We ran DFT (r2SCAN) on an In atom (with a share of the trapped electrons; neighbours O at 2.18, 2.25, 2.28, 2.30 and 2.41 Å; nearest metal In at 3.14 Å; 1.65 Å from the defect) at an O vacancy (charge 0; the missing O was bonded to 3 In; nearest metals In at 1.7 Å, In at 1.8 Å, In at 2.1 Å, In at 3.5 Å and In at 3.8 Å) in amorphous In-Zn mixed oxide with a molar In-to-Zn ratio of 5:1 (remark: such values missed their lab check, which had only other elements; a learned potential made the glass; it may ionize in a larger cell) and found that its nuclear quadrupole interaction constant C_Q(¹¹⁵In) is 123 MHz and its η (EFG) is 0.24.
We ran RPBE-D3//r2SCAN+rVV10 on AlEt3 adsorbed on hydroxylated bixbyite In2O3(111), with 3.4 bridging OH per nm² (coverage 0.56 per nm², intact) (remark: not checked against measurements; counts from the monomer, though the vapour can be largely dimers; at best metastable, as a reacted form is lower in r2SCAN+rVV10) and found that its adsorption energy E_ads (negative = exothermic) is -1.70 eV.